With HSE06, we obtain for NpPd2Si2 in I4/mmm (+2.4% biaxial strain in the (110) plane) (remark: not the ground state) a magnetization M of 0.86 μB/atom. With r2SCAN, we obtain for Co2Cu2Ni in No. 166 a magnetization M of 0.84 μB/atom. With HSE06, we obtain for antifluorite K2ReCl6 in Fm-3m (-1.5% uniaxial strain along [001]) (remark: not the ground state) a magnetization M of 0.33 μB/atom. With r2SCAN, we obtain for CoFe2Ga4Ir4Ni3Ti2 in No. 42 a magnetization M of 0.45 μB/atom.